Simulation summary

Calculations on Ir on Hf's site in monoclinic HfO2 (P21/c) (charge -1, atom: Hf with 7 O at 2.04 to 2.28 Å, 3.6 Å from the defect) with PBEsol ΔSCF on r²SCAN geometries (remark: such values missed their lab check, which had only other elements; the frozen core may make Hf's shifts 10 to 20% too large) yield a Hf 4f binding energy shift with respect to the pristine bulk of -0.45 eV.
With ωB97M-V//r²SCAN+rVV10, we obtain for the reaction Al(CH3)3(g) → Al(CH3)2* + CH3* (dissociative adsorption; Al(CH3)2 goes to the As atom and CH3 to the Al atom) at two bonded surface atoms (bare Al and bare As) on clean AlAs(110) surface (1.36 nm² cell) (remark: not checked against measurements) a reactant adsorption energy (negative if bound) of -1.60 eV and a reaction energy from separated reactants to product of -1.71 eV.
Calculations on the removal of one surface atom as AlF3(g) on AlN(10-10), with one NH2 on each top Al and one H on each top N, after replacing 6.5 NH2 per nm² by F (0.93 nm² cell) with RPBE//r²SCAN+rVV10 (remark: not checked against measurements; an upper bound) yield a ΔE_rem (minimum over sites found, any ligands supplied by the surface) of 6.21 eV.
With rev-vdW-DF2, we obtain for Al(N(CH3)2)Cl2 adsorbed at the Al/Co-terminated (110) face of CoAl (remark: some starts fell apart, so it may be short-lived) an adsorption zero-point energy difference, adsorbed minus free state of 0.02 eV, a total net Bader charge summed over the adsorbate atoms of -0.24 e, an adsorption-induced work function shift Δφ for a surface area of 0.91 nm² per adsorbate of 0.09 eV and an ω_max of the adsorbate (harmonic) of 3017 cm^-1.
Calculations on the reaction O-H* + Mo(C6H6)2 → O-Mo(C6H6)(C6H6·H)* on hydroxylated monoclinic ZrO2(-111) with 4.5 bridging OH nm⁻² (1.33 nm² cell) with r²SCAN+rVV10 (remark: not checked against measurements; a structure isn't fully relaxed) yield a ΔE_rxn (separated reactants → adsorbed products) of -0.12 eV.
Calculations on Al(CH3)Cl2 adsorbed on Mo(321) with detailed balance with unit sticking on RPBE//rev-vdW-DF2 (remark: the same calculation in rev-vdW-DF2 missed its lab check on binding energies; some starts fell apart, so it may be short-lived) yield a log10 of the desorption rate constant in s⁻¹ at 200 °C of -1.1, a log10 of the desorption rate constant in s⁻¹ at 300 °C of 2.2 and a log10 of the desorption rate constant in s⁻¹ at 400 °C of 4.4.
With r2SCAN, we obtain for a substitutional Cd impurity at the Ga site in α-GaN (in its lowest form at each charge) (remark: not checked against measurements) a relaxation volume ΔV_rel of the -1 charge state, Fermi energy at the valence band edge of 8.5 Å^3, a trace of the relaxation volume tensor for q = -1, EF at the CBM of 2.8 Å^3, a biaxial strain coefficient of the formation energy ((001) plane, tensile strain positive) in charge state -1, Fermi energy at the valence-band maximum of -134 meV/% and a formation energy strain slope, uniaxial tension ∥ [100], q = -1, EF − E_VBM = 0 of -45 meV/%.
With LDA, we obtain for wurtzite AlN with Mg on 16.7% of the cation sites and Ta on 8.33% of the cation sites ((0001) film at +1% biaxial strain, one quasi-random Al36Mg8Ta4N48 cell) (remark: the same calculation in r2SCAN+rVV10 missed its lab check) an ordinary component of the high-frequency dielectric tensor, E ⊥ c of 4.92 and an ε∞ (E ∥ c) of 5.23.
With optB88-vdW//rev-vdW-DF2, we obtain for the reaction Ru(tmm)(CO)* → Ru(tmm)* + CO* on Ru(0001) (tmm: trimethylenemethane) (remark: the same calculation in rev-vdW-DF2 missed its lab check) a reaction barrier measured from the adsorbed reactant of 0.40 eV.
With HSE06, we obtain for As on C's site next to Mg on C's site in C (Fd-3m) (in its lowest form at each charge) a (0/-1) charge transition level above the VBM at -1.5% hydrostatic volume change of 3.320 eV, a (0/-1) charge transition level above the VBM at +1.5% hydrostatic volume change of 3.207 eV, a charge transition level ε(0/-1) relative to the VBM at -2% biaxial strain in the (001) plane, most favorable defect orientation of 3.251 eV, a charge transition level ε(0/-1) relative to the VBM at +2% biaxial strain in the (001) plane, most favorable defect orientation of 2.878 eV, a thermodynamic transition level (0/-1) relative to the valence band maximum, uniaxial stress along [110] giving -1% strain, energetically preferred orientation of 3.290 eV and a thermodynamic transition level (0/-1) relative to the valence band maximum, uniaxial stress along [110] giving +1% strain, energetically preferred orientation of 3.207 eV.
With LAK on r²SCAN geometries, we obtain for a Zn atom (bonded to 4 O; 2.57 Å from the defect) at interstitial H (charge -1; as a hydroxyl; nearest metals Zn at 2.4 Å, Zn at 2.4 Å, Zn at 2.6 Å, Zn at 2.7 Å and In at 2.7 Å) in amorphous phase of In-Ga-Zn-O with 1:3:6 cation stoichiometry (remark: such values missed their lab check; a learned potential made the glass; it may ionize in a larger cell; metals trap two of the electrons, and in HSE06 such forms are almost never as stable as charge +1) a zinc-67 quadrupolar coupling C_Q of 25.7 MHz.
Calculations on the reaction Ti(N(CH3)2)2Cl2* → Ti(CH3NCH2)(N(CH3)2)Cl2* + H* on Al-terminated γ-TiAl(110) with harmonic transition-state theory on r²SCAN+rVV10//rev-vdW-DF2 (remark: the same calculation in rev-vdW-DF2 missed its lab check on barriers; the slab's lower magnetic state isn't used) yield a log10(k1/s⁻¹), forward step, T = 200 °C of 0.1, a log10(k1/s⁻¹), forward step, T = 300 °C of 2.5, a log10(k1/s⁻¹), forward step, T = 400 °C of 4.1, a log₁₀(k_−1/s⁻¹), reverse step, per site with θ = 1 for each reacting adsorbate, T = 300 °C of 0.8 and a log₁₀ of the surface reaction probability per collision from the gas phase at 300 °C of 0.0.
With transition-state theory on HSE06-D3(BJ)//r²SCAN+rVV10, we obtain for the reaction N-H* + WF6 → N-WF5* + HF at a full inhibitor layer of acetylacetone (enol) (bound by Hacac + NH2* → C5H7O2* + NH3; 3.4 per nm²) on amorphous Si3N4 with 4.3 NH2 and 4.3 NH per nm² (1.16 nm² cell, gas at 10 Pa) (remark: not checked against measurements; a structure isn't fully relaxed; from a constrained structure, not a true saddle; its edge-sharing tetrahedra may be unusually reactive; one patch of a glass that a learned potential made; the final products' energy is unknown; the slab has a lower form; with estimated vibrations) a base-10 logarithm of the per-site net rate in s⁻¹ at 250 °C, assuming no competing reactions of -34.4, a base-10 logarithm of the per-site net rate in s⁻¹ at 400 °C, assuming no competing reactions of -26.5 and a base-10 logarithm of the per-site net rate in s⁻¹ at 550 °C, assuming no competing reactions of -21.5.
Calculations on a vacancy of O next to a vacancy of Sc in cubic Sc2O3 (Ia-3) (charge -1, on the Sc site with 6 O at 2.08 to 2.16 Å, atom: Sc with 5 O at 1.97 to 2.13 Å, 2.3 Å from the defect) with r²SCAN ΔSCF (remark: such values missed their lab check, which had only other elements) yield a ΔEB(Sc 2p) relative to the same site in the perfect lattice of -0.39 eV, a Sc 2p binding energy minus its site-averaged value in the defect-free lattice of -0.42 eV, an initial-state component of the scandium 2p XPS chemical shift, referenced to the same crystallographic site in the defect-free host of -0.41 eV and a final-state contribution to the Sc 2p core-level shift relative to the same site in the perfect crystal of 0.02 eV.
Calculations on an O atom (neighbours Ga at 1.89 Å (which has 4 O), Zn at 1.92 Å (4 O), Zn at 2.12 Å (4 O), In at 2.29 Å (4 O); 3.18 Å from the defect) at an O vacancy (charge +1; the missing O was bonded to 2 In and 1 Zn; nearest metals Zn at 1.9 Å, In at 2.2 Å, In at 2.5 Å, Zn at 2.8 Å and Zn at 3.1 Å) in a-InGaZnO4 (cooling rate 270 K/ps) with LAK on r²SCAN geometries (remark: a learned potential made the glass; this form is never the stable one in HSE06) yield a s-projected atomic spin population (PAW sphere) of 0.009 electrons and a p spin population ρp inside the atom's PAW sphere of 0.067 electrons.
Calculations on the recoil ejection of Se from the surface of monolayer WSe2 (kick along the outward normal to the Se atom, which has 3 Se-W bonds to the surface and is outermost, 1.51 nm² cell at 0 K) with RPBE on r²SCAN geometries (remark: not checked against measurements) yield a rigid dissociation energy for loss of neutral Se (no atoms relaxed) of 5.01 eV.
Calculations on a substitutional Co impurity at the C site in Ti2AlC (P6_3/mmc, no. 194) with r2SCAN (remark: not checked against measurements) yield a defect formation energy of dissolved Co, carbon chemical potential from diamond, Co from its bulk of 5.72 eV.
Calculations on the aqueous oxidation of the Ge-H bond of GeH3-H by H2O2 (3 further explicit waters, etchant at 1 mol/L, one-step oxidation) with ωB97M-V/SMD//B3LYP-D4 (remark: this method missed its lab check) yield a ΔEel(separated reactants → reactant complex) of -13.1 kJ/mol and a product complex (PC) electronic energy relative to infinitely separated reactants of -387.9 kJ/mol.
With LAK, we obtain for O interstitial in an W(110)/amorphous Al2O3/W(110) stack (3.5 Å inside the electrode from interface 1, 8.8×10¹³ per cm²) (remark: one site in one model; unstable Bader basins) a Bader effective charge of the O atom (negative = electrons gained) of -1.37 e.
Calculations on Fe migration by the vacancy mechanism in Cu (Fm-3m) (on Cu's site, paired with a vacancy of Cu) with r2SCAN yield a q_Bader(Fe) at the transition state of 0.49 e, a transition-state iron magnetic moment of 2.98 Bohr magnetons, a defect relaxation volume in the saddle-point configuration of -0.6 Å^3 and a minimum Fe-Cu distance at the transition state of 2.49 Å.
With r2SCAN, we obtain for a Zn atom (neighbours O at 1.91, 1.93 and 2.04 Å; H at 1.70 Å; nearest metal Zn at 2.97 Å; 1.7 Å from the defect) at an O vacancy holding two H (charge +2; as one H on metal and a hydroxyl; the missing O was bonded to 3 In and 1 Zn; nearest metals Zn at 1.9 Å, In at 2.2 Å, In at 2.2 Å, In at 2.7 Å and Zn at 3.3 Å) in non-crystalline In-Zn oxide of metal composition In:Zn = 1:1 (remark: such values missed their lab check; a learned potential made the glass; the structure isn't a minimum in HSE06) a zinc-67 quadrupolar coupling C_Q of 18.6 MHz and an asymmetry parameter η of the electric field gradient tensor of 0.28.
Calculations on B adatom on Al-terminated RuAl(100) with rev-vdW-DF2 (remark: this method missed its lab check) yield a formation energy ΔEf with respect to gaseous BH3 and H2 of 0.68 eV.
Calculations on tricarbonyl(trimethylenemethane)ruthenium adsorbed on a full inhibitor layer of bis(dimethylamino)dimethylsilane (bound by SiMe2(NMe2)2 + H* → SiC4H12N* + C2H7N; 3.1 per nm²), less one molecule per cell, on amorphous Ta2O5 with 4.7 OH/nm² (1.27 nm² cell, gas at 10 Pa) with transition-state theory on rev-vdW-DF2//r²SCAN+rVV10 (remark: not checked against measurements; one patch of a glass that a learned potential made; the slab has a lower form; with estimated vibrations) yield a log10(equilibrium coverage) of the molecularly adsorbed species at 250 °C, as a fraction of sites and with reactions neglected of -10.5.
Calculations on the reaction O-H* + Hf(NMe2)4 → O-Hf(NMe2)3* + HNMe2 (Hf(NMe2)4 = tetrakis(dimethylamido)hafnium) at a full inhibitor layer of butanoic acid (bound by nPrCOOH + OH* → C4H7O2* + H2O; 3.4 per nm²), less one molecule per cell, on amorphous SiO2 with 4.1 OH/nm² (1.45 nm² cell) with HSE06-D3(BJ)//r²SCAN+rVV10 (remark: not checked against measurements; from a constrained structure, not a true saddle; one patch of a glass that a learned potential made; the slab has a lower form; the true top may be higher) yield an ETS relative to the separated reactants of -0.73 eV and an activation energy Ea referenced to the adsorbed state of 0.19 eV.
With scalar-relativistic Hartree-Fock, we obtain for an isolated pair of neutral Ne and Ir atoms (lowest electronic state found, classical scattering by the repulsive part of the potential, by centre-of-mass energy) (remark: not checked against measurements) a momentum-transfer cross section at 100 eV of 3.43 Å², a momentum-transfer cross section at 300 eV of 2.05 Å², a momentum-transfer cross section at 1000 eV of 1.07 Å² and a momentum-transfer cross section at 3000 eV of 0.532 Å².
Calculations on the gas-phase reaction ZnH(OiPr) → ZnH2 + Me2CO with ωB97M-V//PBE0-D3(BJ) (remark: not checked against measurements) yield an enthalpy of activation at 298 K (one step) of 129.5 kJ/mol, a one-step free-energy barrier, ΔG‡, at T = 298 K and p = 1 bar of 131 kJ/mol, a one-step free-energy barrier, ΔG‡, at T = 500 K and p = 1 bar of 131 kJ/mol and a one-step free-energy barrier, ΔG‡, at T = 700 K and p = 1 bar of 131 kJ/mol.
Calculations on the scission of the Si-N bond of Si(OH)2F-NHSiH3 (a Si3N4 model cluster) by OH⁻ in aqueous solution (3 further explicit waters, etchant at 1 mol/L, associative path) with ωB97M-V/C-PCM//B3LYP-D4 (remark: this method missed its lab check) yield a relative Gibbs energy of the pre-reactive complex (25 °C, separated reactants as zero) of -22.8 kJ/mol, a Gibbs activation energy ΔG‡ of TS1 measured from the separate reactants (2 H transfers with formation of the Si-O bond, 25 °C) of 19.2 kJ/mol, a free-energy difference at 25 °C (first intermediate, an adduct, minus separated reactants) of -23.8 kJ/mol, a ΔG of TS2 vs. separated reactants (H transfer, 25 °C) of 13.3 kJ/mol, a ΔG(IM2) relative to isolated reactants (adduct, T = 25 °C) of 8.3 kJ/mol and a ΔG(INT3, adduct) vs. separated reactants at 25 °C of -6.1 kJ/mol.
Calculations on the reaction Si-C + NH3 → Si-NH2 + H-C of one molecule with one Si-C bond in H-free a-SiO_xC_y with 9 at.% C (cell composition Si42C10O64) (at one 1.89 Å bond picked as typical, with the attacked Si bonded to 2 O and 2 C, and the leaving C to 4 Si at angles of 84°, 103° and 112° to the bond, at the transition state) with r²SCAN+rVV10 (remark: the glass is a bond-switching model) yield a partial-Hessian imaginary frequency (remaining host atoms fixed) of 895 cm^-1, an interatomic distance from the attacked Si center to the leaving-group C of 2.92 Å, a d(Si–N) between the attacked atom and the N from the molecule of 1.74 Å, a distance between the N of the molecule and the transferred H of 1.28 Å and a d(C_leaving–H_transferred) of 1.31 Å.
With CCSD(T)//ωB97X-D3(BJ), we obtain for the electron-induced loss of a singly charged hydrogen cation from gas-phase HfHF leaving neutral HfF and 2 free electrons (remark: not checked against measurements) a thermochemical onset at 0 K of 16.24 eV.
Calculations on the fragmentation of adsorbed SiH2CH2CHCH2 into CH2CHCH2 and SiH2 adspecies on Si-terminated CoSi2(111) with RPBE//rev-vdW-DF2 (remark: not checked against measurements) yield a reaction energy for separately adsorbed reactants and products of -0.05 eV.
With PBE0-D3(BJ)//ωB97X-D3(BJ), we obtain for the gas-phase ion-pair formation e⁻ + SiF2(OtBu) → SiF(OtBu)⁺ + F⁻ + e⁻ (remark: not checked against measurements) a thermochemical onset at 0 K of 10.22 eV.
With ωB97X-D3(BJ), we obtain for gaseous Rh(MeCp)(C2H4)2 (name: bis(ethylene)(methylcyclopentadienyl)rhodium) a net atomic charge of rhodium in the Hirshfeld scheme of 0.36 e, a net charge on the methylcyclopentadienyl ligand from Hirshfeld population analysis of -0.08 e and a Hirshfeld charge on each ethylene ligand of -0.14 e.